* VHfCN [I-4m2], on the lattice of TiHfCN: HSE06 calculated band gap 0.00 eV
* CsNaPdH2 [I4mm, No. 107], biaxial ε∥ = -0.75%, (001) plane: HSE06 calculated band gap 0.82 eV
* RbInBr3 [Imm2, No. 44]: HSE06 calculated band gap 3.58 eV
* AlNbO4 [P2/c, No. 13], (100)-plane biaxial strain: +2%, cell clamped out of plane: HSE06 calculated band gap 4.63 eV